First-principles data

At the r2SCAN level, tetragonal lithium magnesium antimonide (LiMgSb) (P4_2/mmc, No. 131) shows an E_form of -0.66 eV per atom. At the r2SCAN+rVV10 level, rhombohedral calcium imide (CaNH) (R3m, No. 160) shows an E_form of -0.94 eV per atom. According to r2SCAN, Ba3UO6 (P21/c) has an E_form of -3.29 eV per atom. In the lab, Ba3UO6 (phase not stated) shows a formation enthalpy of -3210.4 kJ/mol (298.15 K, solution calorimetry). According to r2SCAN+rVV10, tetragonal SeBr2Cl2 (I-42m, No. 121) has an E_form of -0.33 eV per atom. According to HSE06, Tl2GeTeO6 (R3) has an E_form of -1.18 eV per atom. According to optB86b-vdW, rhombohedral lead mercury bromide (Pb2HgBr6) (R-3, No. 148) has an E_form of -0.73 eV per atom. At the r2SCAN level, orthorhombic AlBe2AsSe2 (Pmn2_1, No. 31) shows an E_form of -0.79 eV per atom. According to r2SCAN+rVV10, SrAg2GeS4 (I222) has an E_form of -0.89 eV per atom. At the r2SCAN level, monoclinic rubidium lithium zirconium telluride (Rb2Li2ZrTe4) (C2/m, No. 12) shows an E_form of -1.22 eV per atom. At the r2SCAN level, rhombohedral ZrHSe (R-3m, No. 166) shows an E_form of -1.12 eV per atom. According to PBE, cubic cesium cadmium antimonide (CsCdSb) (P2_13, No. 198) has an E_form of -0.37 eV per atom. According to r2SCAN, tetragonal titanium diantimonide (TiSb2) (I4/mcm, No. 140) has an E_form of -0.42 eV per atom. According to r2SCAN+rVV10, rhombohedral Ge3Te2I2 (R-3m, No. 166) has an E_form of -0.13 eV per atom. According to r2SCAN, tetragonal potassium copper fluoride (KCuF2) (I-42m, No. 121) has an E_form of -2.06 eV per atom. At the r2SCAN level, hexagonal yttrium platinum carbide (Y2PtC) (P6_3/mmc, No. 194) shows an E_form of -0.74 eV per atom. According to r2SCAN, orthorhombic lanthanum palladium silicide (La3Pd4Si4) (Immm, No. 71) has an E_form of -0.98 eV per atom.